Simulation summary

| crystal | case | theory | remark | net s spin on the atom (in its PAW sphere) [electrons] | net p spin on the atom (in its PAW sphere) [electrons] | net d spin on the atom (in its PAW sphere) [electrons] |
|---|---|---|---|---|---|---|
| low-density amorphous InGaZnO4 (4.75 g/cm³) | Zn atom (neighbours O at 1.89, 1.90 and 2.04 Å; nearest metal In at 2.83 Å; 1.87 Å from the defect) at an O vacancy (charge +1; the missing O was bonded to 1 In, 1 Ga and 1 Zn; nearest metals Zn at 1.9 Å, In at 2.1 Å, Ga at 2.1 Å, Ga at 3.1 Å and Zn at 3.7 Å) | DFT (r2SCAN) | a learned potential made the glass; this form is never the stable one in HSE06 | 0.015 | 0.020 | 0.014 |